Calculated properties

Crystal & Space group & Case & Method & Remark & Result \\
\hline
NaLi3Sr2Se4 & Cm & - & r²SCAN+rVV10 & - & hole mass (harmonic mean over directions) 0.612 m_e; energy of mixing from Li2SrSe2 and Na2SrSe2 in the P-3m1 structure 18.19 meV/atom \\
rhombohedral intermetallic Ba2AgCu & R3m, rhombohedral & -3% biaxial strain in the (11-20) plane & MACE-MPA-0 (machine-learned potential) & without LO-TO splitting & highest zone-center phonon 134 cm⁻¹ \\
triclinic Zn2SeSF2 & P1, triclinic & - & r²SCAN+D3(BJ) & - & mean electronic relative permittivity 3.519; long-wavelength refractive index (mean over directions) 1.876 \\
Cs2GeCl2I2 & I4/mmm & - & LDA & - & hole mass (harmonic mean over directions) 0.403 m_e \\